Calculated properties

Na$_2$CuSb in Cmcm, #63 | r2SCAN+rVV10 | volume: 24 Å³/atom